compound, symmetry, theory, density of states within about 0.2 eV of the Fermi level [states/eV per atom], largest spin moment on one atom [μB], "largest orbital moment on one atom, in size [μB]"
tetragonal RhNi₂Sn, P4/mmm, PBEsol+SOC, 1.072, 0.210, 0.018